{"compound": "α-cristobalite SiO2(101) with a single-silanol density of 4.9 nm⁻²", "system": "band of the antisymmetric Hf-Cl stretch of Cl bonded to Hf (one mode per cell) at the reacting site after the step Hf-O-H* + HfCl4 → Hf-O-HfCl3* + HCl (earlier: HfCl4 binds at O-H and loses Cl as HCl, then H2O replaces the grafted group's Cl with OH, releasing HCl (three times)), in-plane cell area of 1.6 nm²", "method": "DFT-PBEsol", "remark": "such values missed their lab check in r2SCAN+rVV10; the product may have lower forms; less sure, as it couples to atoms that were held", "harmonic frequency ω [cm^-1]": 306}